Simulation summary

amorphous Ga2O3, Ga atom (bonded to 5 O at 1.86 to 2.13 Å), non-defective cell, melt-quench realization 8 | r²SCAN (remark: such values missed their lab check; a learned potential made the glass) | quadrupole coupling C_Q of ⁷¹Ga -18.8 MHz | field-gradient asymmetry η 0.55
a-InGaZnO (In:Ga:Zn = 1:4:1), Ga atom (bonded to 4 O at 1.81 to 1.89 Å), non-defective cell, melt-quench realization 4 | HSE06 on r2SCAN geometries (remark: such values missed their lab check; a learned potential made the glass) | quadrupole coupling C_Q of ⁷¹Ga 18.8 MHz
amorphous gallium-zinc oxide (5:1 Ga:Zn), Ga atom (bonded to 4 O; to 5 O without the defect; 2.12 Å from the defect) at an O vacancy with one H 3.9 Å away (charge +1; as H on metal; the missing O was bonded to 3 Ga; the metals nearest to the vacant site are Ga at 1.8 Å, Ga at 2.1 Å, Ga at 2.4 Å, Ga at 2.9 Å and Ga at 3.2 Å) | LAK on r2SCAN geometries (remark: such values missed their lab check; a learned potential made the glass) | quadrupole coupling C_Q of ⁷¹Ga 29.3 MHz
a-InGaZnO (In:Ga:Zn = 1:3:6), Ga atom (with a share of the trapped electrons; neighbours O at 1.86, 1.90, 1.99 and 2.11 Å; nearest metal In at 2.65 Å; 3.57 Å from the defect) at interstitial H (charge -1; as a hydroxyl; nearest metals Zn at 2.6 Å, Zn at 2.6 Å, Zn at 2.6 Å, Ga at 2.7 Å and Zn at 2.7 Å) | r²SCAN (remark: such values missed their lab check; a learned potential made the glass; metals trap two of the electrons, and in HSE06 such forms are almost never as stable as charge +1; includes a lasting rearrangement of the glass) | quadrupole coupling C_Q of ⁷¹Ga 10.4 MHz | field-gradient asymmetry η 0.63
amorphous In-Ga oxide (In:Ga = 3:1), Ga atom (bonded to 5 O; 3.69 Å from the defect) at an O vacancy (charge 0; the missing O was bonded to 2 In and 1 Ga; nearest metals In at 1.6 Å, Ga at 1.6 Å, In at 2.3 Å, In at 3.2 Å and Ga at 3.5 Å) | r²SCAN (remark: such values missed their lab check; a learned potential made the glass) | quadrupole coupling C_Q of ⁷¹Ga 12.1 MHz | field-gradient asymmetry η 0.87
amorphous gallium-zinc oxide (1:5 Ga:Zn), Ga atom (neighbours O at 1.84, 1.85 and 1.87 Å; H at 1.62 Å; nearest metal Zn at 2.95 Å; 1.62 Å from the defect) at an O vacancy holding two H (charge 0; as two H on metals; the missing O was bonded to 2 Ga and 1 Zn; nearest metals Ga at 1.8 Å, Zn at 2.0 Å, Ga at 2.8 Å, Zn at 3.2 Å and Zn at 3.3 Å) | LAK on r2SCAN geometries (remark: such values missed their lab check; a learned potential made the glass; includes a lasting rearrangement of the glass) | quadrupole coupling C_Q of ⁷¹Ga -6.5 MHz | field-gradient asymmetry η 0.63
amorphous InGaZnO4, Ga atom (bonded to 4 O; 3.45 Å from the defect) at interstitial H (charge -1; as a hydroxyl; nearest metals Ga at 2.6 Å, Ga at 2.7 Å, In at 2.9 Å, Ga at 3.0 Å and Ga at 3.4 Å) | r²SCAN (remark: such values missed their lab check; a learned potential made the glass; metals trap two of the electrons, and in HSE06 such forms are almost never as stable as charge +1; includes a lasting rearrangement of the glass) | quadrupole coupling C_Q of ⁷¹Ga 29.4 MHz | field-gradient asymmetry η 0.73
amorphous In-Ga-Zn oxide (In:Ga:Zn = 2:1:2), Ga atom (bonded to 4 O; 3.36 Å from the defect) at an O vacancy with one H 2.2 Å away (charge -1; as H on metal; the missing O was bonded to 3 In and 1 Ga; the metals nearest to the vacant site are Ga at 1.6 Å, In at 2.2 Å, In at 2.5 Å, In at 2.5 Å and Ga at 3.4 Å) | r²SCAN (remark: such values missed their lab check; a learned potential made the glass; it may ionize in a larger cell; metals trap two of the electrons, and in HSE06 such forms are almost never as stable as charge +1) | quadrupole coupling C_Q of ⁷¹Ga 15.6 MHz | field-gradient asymmetry η 0.54